Calculated properties

According to r²SCAN on HSE06 geometries, a Co(i) center in m-HfO2 (charge +3, spin 1, about Ci symmetry, nucleus: Hf with 7 O at 2.03 to 2.24 Å, 3.0 Å from the atom with the most spin, mean of 2 alike) (remark: hardly checked against measurements for such a metal; the isotropic part lacks core polarization) has an isotropic hyperfine coupling constant of ¹⁷⁷Hf of 7.48 MHz and a dipolar ¹⁷⁷Hf hyperfine coupling constant T (A∥ = a_iso + 2T) of 0.75 MHz.